Within r²SCAN+rVV10, Ba3La3YTe8 (R-3m, no. 166) is found to have a formation enthalpy of -1.90 eV/atom.